First-principles data

Calculations on a Ga atom (bonded to 4 O; 3.26 Å from the defect) at interstitial H (charge +1; as a hydroxyl; nearest metals In at 2.5 Å, In at 2.7 Å, In at 2.7 Å, In at 2.9 Å and In at 3.2 Å) in amorphous oxide of In and Ga in the atomic ratio 3:1 with LAK on r2SCAN geometries (remark: such values missed their lab check; a learned potential made the glass) yield a C_Q(⁷¹Ga) of 18.8 MHz.